{"formula": "tetragonal Ag8 Cr1", "sg": "I4/mmm", "xc": "PET-OMat-S (machine-learned potential)", "bulk modulus [GPa]": 84}
{"formula": "tetragonal Ac1 O1 P1 Zn1", "sg": "P4/nmm", "xc": "PBEsol+U", "electron effective mass [m_e]": 0.24}
{"formula": "Hf4CuP", "sg": "P4/mcc", "case": "(101) surface, 4.0 Å film", "xc": "BEEF-vdW", "density of states within about 0.2 eV of the Fermi level [states/eV per atom]": 0.953}
{"formula": "cubic In1 Ir2 Mg1", "sg": "Fm-3m", "case": "neutral In vacancy (V_In), 32-atom simulation cell, with respect to the elemental phases", "xc": "r2SCAN", "remark": "doubtful", "formation energy [eV]": 4.37}
{"formula": "cubic O12 Re3 U1", "sg": "Im-3m", "xc": "MACE-MPA-0 (machine-learned potential)", "shear modulus (Hill average) [GPa]": 77.03, "Young's modulus (Hill average) [GPa]": 202.7, "highest zone-centre vibration of the computed cell [cm⁻¹]": 941.1, "Poisson's ratio (Hill average)": 0.315, "longitudinal speed of sound in a polycrystal [km/s]": 6.430, "transverse speed of sound in a polycrystal [km/s]": 3.339}
{"formula": "CuAlTe2", "sg": "I-42d", "case": "Pt substituting for Al, 1 in 10", "xc": "r2SCAN", "remark": "doubtful", "substitution energy [eV]": 1.88}
{"formula": "Fr2Na3I5", "sg": "C2/m", "case": "(010) surface, 9.9 Å film", "xc": "HSE06", "ionization potential [eV]": 5.74}
{"formula": "MgSc2Sn2", "sg": "P4/mbm", "case": "neutral Mg vacancy, 30-atom cell", "xc": "HSE06", "density of states within about 0.4 eV of the Fermi level [states/eV per atom]": 0.439}
{"formula": "cubic Ru12 W1", "sg": "Im-3", "xc": "HSE06", "theoretical band gap [eV]": 0.00}
{"formula": "hexagonal Nb1 Ni6 V1", "sg": "P-6m2", "xc": "r2SCAN+rVV10", "remark": "doubtful: it includes the strain energy of another functional's geometry", "formation energy [eV/atom]": -0.20}
{"formula": "ReFeP", "sg": "Pnma", "case": "(010) surface, 5.6 Å film", "xc": "LDA", "density of states within about 0.2 eV of the Fermi level [states/eV per atom]": 1.020, "spin polarisation near the Fermi level [%]": -10.80, "largest spin moment on one atom [μB]": 1.322}
{"formula": "delafossite CuAlO2", "sg": "R-3m", "xc": "HSE06", "theoretical widest gap near the Fermi level [eV]": 3.522, "theoretical gap between filled and empty levels [eV]": 3.522}
{"formula": "rhombohedral I3 Y1", "sg": "R-3", "case": "freestanding sheet, 1-layer slab", "xc": "HSE12s", "ionization potential [eV]": 7.33}
{"formula": "monoclinic Al1 Nb2 O8 Sc1", "sg": "Cm", "case": "neutral interstitial Nb (Nb_i), supercell of 36 atoms", "xc": "HSE06", "remark": "doubtful: the cell isn't fully relaxed", "theoretical widest gap near the Fermi level [eV]": 3.154, "theoretical gap between filled and empty levels [eV]": 1.328, "net spin moment of the cell [μB]": 3, "largest spin moment on one atom [μB]": 0.681}
{"formula": "orthorhombic Ga1 Mg1", "sg": "Cmcm", "case": "Pb atom occupying a Mg lattice site (Pb_Mg), 1 in every 12 substituted", "xc": "PBEsol", "substitution energy [eV]": 0.74}
{"formula": "monoclinic Ca6 S3 Se1 Te2", "sg": "C2", "xc": "PET-OMat-S (machine-learned potential)", "bulk modulus [GPa]": 47}